{"formula": "Cd4BeTe5", "sg": "Imm2, no. 44", "xc": "HSE06", "theoretical smallest direct gap [eV]": 1.808}
{"formula": "Mg2WAu3", "sg": "P4/mmm", "xc": "SOGGA", "lowest optical phonon at the zone centre (negative if imaginary) [cm⁻¹]": 53.72}